Relaxed structures from a DFT study of N on O's site near the interface of amorphous Al2O3 on amorphous In3GaZn2O8

They can include metastable forms and reference structures, such as a clean host or a free molecule. Learned potentials proposed many of the starting structures, and made any amorphous part.

A periodic cell (Al104Ga20In60NO315Zn40, charge -1), relaxed in HSE06:
540
Lattice="11 11 0 -11 11 0 0 0 26.1985" pbc="T T T"
O -3.456 9.467 0.239
O 7.535 9.458 0.246
O 0.336 10.062 0.198
O 0.336 21.056 0.206
In -2.76 3.517 0.407
In -2.749 14.52 0.392
O -5.466 7.188 0.615
O 5.529 7.173 0.614
In 2.586 3.737 0.665
In 2.583 14.742 0.659
Zn -4.059 11.231 0.794
Zn 6.929 11.219 0.802
Zn -7.382 11.328 0.779
Zn 3.599 11.327 0.766
O -1.743 5.154 1.026
Ga -5.254 5.304 1.045
O -1.767 16.169 1.03
In 3.46 7.456 1.095
O 1.309 7.71 1.13
In -1.614 9.081 1.079
O -5.001 14.193 1.14
O 5.994 14.183 1.132
Ga -5.259 16.291 1.053
In 3.462 18.458 1.092
O 1.309 18.7 1.134
In -1.622 20.082 1.087
O 3.87 5.212 1.421
In 0.112 6 1.425
O 3.875 16.214 1.409
In 0.097 16.997 1.419
Zn 0.058 2.399 1.622
Zn 0.061 13.384 1.612
O -1.815 2.247 1.713
O -7.725 9.661 1.748
O 3.273 9.663 1.744
O -1.813 13.247 1.701
O -7.691 13.023 1.922
O 3.303 13.02 1.916
Zn -9.663 9.709 1.953
Zn 1.335 9.707 1.95
O 1.059 3.955 2.273
O 1.052 14.947 2.268
O -1.518 7.473 2.396
O -5.128 11.124 2.416
O 5.863 11.114 2.429
O -1.546 18.479 2.404
O -2.13 10.484 2.576
O 8.86 10.487 2.583
O -10.127 11.78 2.578
O 0.87 11.771 2.576
O -4.454 5.662 2.743
Zn -2.513 5.706 2.733
Zn -2.541 16.717 2.738
In -5.628 13.118 2.775
In 5.365 13.116 2.77
O -4.481 16.661 2.765
O -7.097 7.246 3.143
O 3.909 7.255 3.148
Zn 4.144 5.158 3.429
Zn 4.127 16.166 3.42
Ga -0.668 11.058 3.52
Ga 10.334 11.067 3.506
Ga -8.639 12.522 3.483
Ga 2.354 12.518 3.478
Zn -2.12 13.688 3.536
Zn -2.119 2.686 3.551
O 0.589 6.48 3.605
In -6.747 9.414 3.591
O 0.265 9.419 3.641
In 4.261 9.422 3.584
O 0.563 17.472 3.594
O 0.252 20.42 3.63
O -1.545 4.47 4.026
O -3.83 12.944 3.955
O 7.162 12.942 3.951
O -1.564 15.474 4.022
Ga -0.781 7.712 4.11
Ga -0.803 18.708 4.111
O -4.861 8.913 4.18
O 6.134 8.911 4.207
In -3.742 10.684 4.151
In 7.259 10.682 4.169
O -6.25 14.488 4.18
O 4.746 14.501 4.17
In 0.669 4.412 4.313
Zn 2.329 7.077 4.312
O -7.463 11.326 4.288
O 3.527 11.324 4.29
In 0.647 15.406 4.308
Zn 2.303 18.076 4.289
O -0.967 1.449 4.622
In -4.55 6.886 4.579
In 6.429 6.885 4.619
O -0.953 12.464 4.613
O 2.69 5.244 4.846
O 2.661 16.242 4.824
O 1.78 2.562 4.886
O 1.776 13.556 4.886
O -2.444 7.126 4.984
O -2.464 18.113 4.999
O -8.075 8.675 5.217
O 2.948 8.678 5.239
Zn 1.191 9.465 5.403
Zn 1.17 20.464 5.394
O 8.815 10.147 5.61
O -2.164 10.153 5.572
In -4.692 13.86 5.628
In 6.311 13.872 5.615
O -4.119 4.981 5.677
O -4.152 15.977 5.709
O -0.154 8.076 5.893
O -0.167 19.064 5.877
O -4.643 11.478 5.989
Zn 4.33 11.493 6.049
O 6.345 11.475 5.997
In -2.018 4.938 6.07
Zn -6.669 11.493 6.054
In -2.042 15.948 6.061
O -5.852 6.896 6.225
In 3.11 14.875 6.227
In 3.116 3.877 6.259
O 0.128 4.856 6.273
O 5.149 6.902 6.291
O 0.111 15.832 6.278
Zn 1.159 1.585 6.53
In -1.846 12.025 6.48
In 9.168 12.016 6.507
Zn 1.168 12.569 6.529
O -6.487 13.378 6.621
O 4.514 13.383 6.601
O -2.895 2.92 6.75
In -2.107 8.38 6.823
O -2.884 13.923 6.752
O -9.878 10.646 6.868
O 1.164 10.635 6.887
In -2.111 19.38 6.855
Zn 0.378 6.559 7.083
In -7.118 8.212 7.103
In 3.889 8.239 7.136
Zn 0.369 17.549 7.066
Zn -5.133 5.46 7.303
Zn -5.158 16.435 7.352
O -0.414 2.085 7.459
O -0.401 13.016 7.487
O -1.644 6.387 7.641
O -6.669 10.235 7.569
O 4.319 10.27 7.602
O -1.662 17.373 7.636
O 2.118 2.812 7.757
O 2.126 13.805 7.754
O 1.784 18.731 7.836
O 1.789 7.745 7.873
O -3.817 8.7 7.931
O 7.158 8.706 7.959
In -4.554 10.721 7.993
In 6.446 10.733 8.005
O 4.165 4.676 8.134
O 4.166 15.699 8.062
Ga 0.939 9.449 8.247
Ga 0.924 20.446 8.22
O -2.626 11.515 8.388
O 8.361 11.536 8.417
In -7.017 13.483 8.731
In 4.007 13.523 8.697
O -0.826 20.062 8.731
O -0.81 9.113 8.809
In 7.769 13.765 8.847
O -4.178 4.819 8.909
O -5.036 12.677 8.915
O 5.95 12.699 8.928
In -3.214 13.733 8.854
O -4.182 15.769 8.949
In 0.377 2.912 9.149
In 0.363 13.976 9.111
O -6.601 7.958 9.169
O 4.354 8.018 9.239
Zn -2.353 5.565 9.262
Zn -2.368 16.552 9.253
O -1.57 3.8 9.723
O -1.562 14.805 9.717
Zn 2.278 7.474 9.829
In -4.452 8.093 9.826
O -9.172 9.554 9.823
In -7.028 10.034 9.843
Zn 2.214 18.5 9.812
In 6.534 8.106 9.861
O 1.839 9.627 9.852
In 3.972 10.082 9.859
O -7.745 11.955 9.894
O 3.302 12.039 9.978
In 4.76 16.244 10.027
In 4.816 5.099 10.125
O -4.896 10.121 10.143
O 6.088 10.141 10.166
In -1.713 11.044 10.176
In 9.209 11.102 10.249
O -0.091 1.173 10.254
O -0.101 12.267 10.326
Ga -0.898 19.038 10.31
O -2.51 7.172 10.412
Ga -0.848 8.013 10.358
O 1.78 14.766 10.387
O -2.538 18.165 10.389
O 1.814 3.59 10.465
O 0.531 6.866 10.621
O 0.456 17.871 10.593
Zn 1.557 11.427 10.677
O 4.582 14.282 10.697
Zn -9.463 11.322 10.777
O -6.415 14.148 10.754
Zn -5.024 12.597 10.914
O -3.004 12.644 10.879
Zn 5.917 12.68 10.933
O 7.929 12.702 10.897
O 3.155 17.328 11.042
O 3.205 6.264 11.064
O -5.053 6.519 11.133
O 5.979 6.48 11.149
O -1.158 9.484 11.528
O -1.234 20.49 11.489
Ga 2.958 13.839 11.569
Ga -8.027 13.568 11.684
In 1.451 5.227 11.828
In 1.372 16.341 11.832
In -1.859 3.021 11.902
In -1.787 13.947 11.896
O -7.205 9.498 11.963
O 3.715 9.529 12.018
Zn -3.219 6.459 12.177
Zn -3.158 17.397 12.152
In -6.588 7.485 12.332
In 4.466 7.472 12.293
O 2.105 12.367 12.308
O -0.222 4.06 12.408
N -8.793 11.987 12.472
O -0.167 14.988 12.45
O -3.119 4.58 12.629
O -3.042 15.534 12.629
O 6.204 8.546 12.726
O -5.567 12.173 12.693
O 5.342 12.227 12.702
O 2.906 4.027 12.85
O -4.782 8.469 12.778
Zn -5.458 10.28 12.791
Zn 5.503 10.335 12.803
O 2.885 15.163 12.839
O -1.042 1.454 13.266
Ga -1.085 8.966 13.318
O -0.959 12.405 13.32
Ga -1.087 19.969 13.285
O -2.302 7.581 13.537
O -2.319 18.582 13.487
Ga 0.798 1.428 13.574
In -8.569 9.816 13.571
Ga 0.859 12.477 13.614
In 2.458 9.447 13.666
O 0.651 19.493 13.652
O 0.619 8.396 13.759
O 0.907 5.669 14.006
O 3.399 7.533 14.011
O 0.866 16.729 13.963
O 3.3 18.661 14.004
Al -0.078 4.252 14.132
Ga -5.071 13.023 14.207
Ga 5.897 13.045 14.223
Al -0.033 15.259 14.169
Al -3.51 4.236 14.312
O -5.312 14.868 14.255
O 5.654 14.885 14.274
Al -3.477 15.211 14.307
Zn 3.834 4.42 14.387
Zn 3.828 15.483 14.385
O -3.269 13.418 14.479
O 7.694 13.438 14.489
In -3.872 8.509 14.628
In 7.136 8.534 14.588
O 1.371 10.981 14.566
O 0.881 2.906 14.703
O -4.629 10.458 14.696
O 6.338 10.47 14.688
O -9.953 10.991 14.73
O 0.955 13.921 14.749
O -1.573 9.942 14.838
O 9.345 9.92 14.804
Al 0.746 7.083 14.949
Al 0.817 18.192 14.853
O -1.582 4.534 15.019
O -1.531 15.502 15.081
In -1.835 12.087 15.227
In 9.152 12.081 15.189
O -3.751 5.724 15.38
O -3.71 16.698 15.365
O 3.058 9.381 15.734
O -7.98 9.505 15.69
Al -7.411 7.729 15.81
O -0.762 18.295 15.78
O 4.048 5.77 15.902
O -0.794 7.262 15.873
Al 3.633 7.629 15.853
O 5.622 7.684 15.942
O -5.74 12.58 15.933
O 4.024 16.826 15.875
Al -2.01 17.018 15.943
Al -2.048 5.991 15.952
O -5.403 7.723 15.967
O 5.245 12.585 15.95
O 1.915 6.875 16.222
O 1.9 17.937 16.198
O 3.013 3.529 16.254
Al -1.23 8.969 16.315
Al 1.831 10.546 16.268
Al -9.263 10.567 16.307
Al -4.844 11.076 16.304
Al 6.149 11.078 16.306
O 3.012 14.571 16.294
Al -1.237 19.966 16.282
Al 1.18 2.65 16.435
Al -5.271 5.9 16.405
Al 5.766 5.861 16.383
Al 1.238 13.677 16.515
O 8.09 8.429 16.623
O -2.922 8.482 16.645
O -0.646 2.091 16.67
Al 2.381 5.19 16.698
O -0.599 13.092 16.69
Al 2.371 16.255 16.685
O -3.163 11.426 16.801
O 7.833 11.415 16.792
O 0.29 9.744 16.936
O -8.984 12.191 16.927
O 2.068 12.168 16.878
Al -6.455 13.882 16.946
Al 4.537 13.898 16.96
O 0.651 15.355 17.036
O 0.234 20.728 17.001
O 0.656 4.301 17.061
O -5.263 15.194 17.219
O 5.71 15.225 17.232
Al -1.246 3.589 17.409
O -5.513 9.884 17.419
O 5.5 9.851 17.394
Al -1.215 14.634 17.354
O -2.122 5.18 17.531
Al -4.481 8.306 17.505
Al 6.535 8.275 17.484
O -2.1 16.219 17.536
O -2.948 13.933 17.808
O 8.012 13.915 17.839
O -7.194 7.814 17.852
O 3.842 7.762 17.865
O -4.401 6.442 17.976
O -4.393 17.418 17.967
Al -3.754 4.496 18.11
Al -3.73 15.502 18.098
O 2.59 10.286 18.217
Al 4.079 9.417 18.33
Al -6.949 9.459 18.34
O -8.452 10.308 18.251
Al -3.083 12.281 18.339
Al 7.907 12.254 18.342
O 2.528 16.359 18.44
O 2.54 5.315 18.453
O -6.801 13.073 18.455
O 4.202 13.071 18.462
Al 0.832 9.651 18.671
Al -8.465 12.193 18.726
Al 2.544 12.167 18.707
Al 0.798 20.654 18.722
O 1.429 13.613 18.79
O 1.418 2.599 18.914
Al 2.69 6.979 18.944
Al 2.685 18.014 18.95
Al 1.088 4.392 19.079
Al 1.089 15.417 19.062
O -0.825 3.521 19.193
O 1.315 8.028 19.157
O 6.799 8.564 19.242
O 6.453 11.638 19.157
O -4.531 11.668 19.166
O -0.798 14.538 19.163
O 1.307 19.041 19.206
O -4.204 8.58 19.259
O -0.853 9.131 19.274
O -0.873 20.122 19.331
O 0.023 5.785 19.438
O -1.675 11.931 19.359
O 9.304 11.934 19.384
O 0.779 11.244 19.55
Al -0.116 12.895 19.517
O 0.027 16.797 19.462
Al -0.132 1.89 19.59
O -10.275 11.226 19.627
Al -3.808 6.848 19.698
Al -3.807 17.837 19.692
O -3.525 4.794 19.869
Al -1.584 5.078 19.949
Al -0.35 7.472 19.902
O -3.518 15.78 19.863
Al -1.58 16.074 19.943
Al -0.365 18.475 19.935
O -2.092 6.848 20.026
Al -5.933 12.599 19.965
Al 5.069 12.59 19.968
O -2.1 17.837 20.046
O -6.498 9.42 20.137
O 4.509 9.404 20.128
Al 6.358 10.033 20.272
Al -4.645 10.05 20.279
Al -1.532 10.4 20.25
Al 9.472 10.41 20.285
O -7.655 11.937 20.402
O 3.336 11.929 20.398
O 3.404 6.819 20.549
O 3.424 17.821 20.54
O 1.8 4.372 20.93
O -5.082 6.443 20.89
O 5.906 6.433 20.872
O 1.828 15.352 20.893
O -5.108 13.889 20.972
O 5.9 13.88 20.975
O -3.045 10.256 21.051
O 7.946 10.25 21.058
O 0.397 1.938 21.334
Al -6.197 7.823 21.287
Al 4.799 7.814 21.282
O 0.435 12.942 21.26
Al -4.883 15.683 21.319
Al 6.12 15.684 21.326
O -5.444 11.424 21.381
O 5.55 11.414 21.376
O 2.062 9.862 21.543
Al -7.232 10.542 21.474
Al 3.778 10.53 21.466
Al -10.091 11.223 21.515
Al 0.938 11.228 21.451
O -1.183 4.671 21.628
O 0.136 7.46 21.615
O -8.945 9.872 21.576
O -1.182 15.663 21.625
Al 2.927 16.54 21.635
O 0.114 18.465 21.648
Al 2.918 5.544 21.657
O -0.606 10.446 21.728
O 10.364 10.447 21.786
O 6.134 8.834 21.953
O -4.866 8.852 21.96
Al 1.347 3.141 22.104
Al 1.357 14.136 22.077
O 4.333 4.613 22.219
O 4.34 15.614 22.215
Al -4.513 12.732 22.299
Al 6.493 12.717 22.306
Al 1.677 8.189 22.384
Al 1.67 19.188 22.397
Al 0.089 5.787 22.518
Al 0.083 16.783 22.518
O -7.406 8.289 22.584
O 3.597 8.294 22.58
Al -3.47 9.621 22.636
Al 7.52 9.611 22.64
O -2.853 13.327 22.691
O 8.15 13.325 22.7
O -3.842 4.883 22.84
O 1.859 6.346 22.818
O -3.844 15.883 22.832
O 1.859 17.332 22.794
Al -2.192 4.144 22.988
O -8.267 13.448 23.023
O 2.74 13.446 23.007
Al -2.196 15.138 22.982
O 0.609 4.085 23.349
O 3.958 10.944 23.279
O -7.038 10.953 23.286
O 0.615 15.072 23.329
O -2.057 8.925 23.446
Al -0.582 10.017 23.416
O 0.996 11.447 23.422
O -10 11.442 23.463
Al -6.88 14.428 23.52
Al 4.123 14.426 23.515
O -2.08 19.91 23.475
Al -0.61 20.996 23.461
O -3.99 11.113 23.558
O 6.994 11.106 23.552
O -1.232 5.916 23.744
O -5.437 13.414 23.687
O 5.562 13.409 23.689
O -1.229 16.901 23.753
O 0.713 8.834 23.852
Al -8.366 11.888 23.893
Al 2.628 11.884 23.869
O 0.703 19.823 23.869
O 4.961 6.448 24.098
O -6.034 6.452 24.106
Al -4.486 5.781 24.243
Al -6.899 7.92 24.212
Al 4.098 7.915 24.208
Al -2.475 12.523 24.249
Al -4.495 16.77 24.24
Al -5.608 10.82 24.331
Al 5.385 10.81 24.33
Al 8.539 12.54 24.262
Al -1.8 7.408 24.397
Al -1.806 18.388 24.413
O -1.672 3.376 24.608
O -1.191 11.332 24.55
O 9.802 11.33 24.58
O -1.671 14.372 24.6
O -3.491 7.143 24.828
O -5.658 9.118 24.808
O 5.343 9.108 24.805
O -3.495 18.119 24.843
Al 0.063 3.831 24.98
Al 0.066 14.824 24.962
O 2.777 8.055 25.346
Al 0.516 11.591 25.342
O -7.009 14.391 25.304
O 3.99 14.387 25.3
O 2.776 19.053 25.347
Al 0.52 0.592 25.357
O 2.334 11.608 25.541
O -4.415 4.647 25.599
Al 0.977 8.414 25.614
O -8.659 11.616 25.567
O -3.555 12.798 25.64
O 7.442 12.795 25.643
Al -5.329 13.59 25.589
Al 5.663 13.572 25.589
O -4.43 15.624 25.586
Al 0.975 19.407 25.627
O -0.783 7.791 25.774
Al -4.5 8.227 25.814
Al 6.497 8.215 25.816
O -5.824 11.768 25.82
O 5.171 11.756 25.821
O 0.435 13.305 25.848
O -0.789 18.782 25.788
O 0.433 2.309 25.859
O 1.017 4.92 25.987
O 1.006 15.916 25.98
